Task: estimate the r2SCAN result for the tetragonal Pt4Rh4W(110) surface (I4/mmm) (11.5 Å film).
Answer: surface energy γ 2.23 J m-2

Task: estimate the SG4 result for the trigonal Pb2SSe2Sn(11-20) surface (P-3m1) (6.3 Å film) (remark: doubtful: it includes the strain energy of another functional's geometry).
Answer: surface energy γ 0.55 J m-2

Task: estimate the HSE06 result for the tetragonal Cd2Hg2MgS5(100) surface (I-4m2) (4.1 Å film).
Answer: surface energy γ 0.28 J m-2

Task: estimate the PBEsol+SOC result for the orthorhombic CoPd2(001) surface (Immm) (4.0 Å film).
Answer: surface energy γ 2.12 J m-2